zinc blende Si0.5Ge0.5 (-2.25% equibiaxial strain in (001)) was studied in PET-OMAD-S (machine-learned potential), where its strain energy equals 9.031 meV atom⁻¹ and its average in-plane stress (tensile positive) equals -3.143 GPa.
Within LAK, Al3PAsSb (space group P3m1, No. 156) (-3% equibiaxial strain in (0001)) is found to have a strain energy of 23.05 meV atom⁻¹ and an average in-plane stress (tensile positive) of -5.193 GPa.
Within vdW-DF-C09, SnBr2 (space group Pnma) (-1.2% biaxial strain in the (001) plane) is found to have a strain energy of 0.828 meV atom⁻¹ and an average in-plane stress (tensile positive) of -0.401 GPa.
ordered CdS0.2Te0.8 (space group R3m, No. 160) ([11-20] axis strained uniaxially by +1.6%) was studied in PBEsol, where its strain energy equals 0.919 meV atom⁻¹ and its tension-positive uniaxial stress equals 0.633 GPa.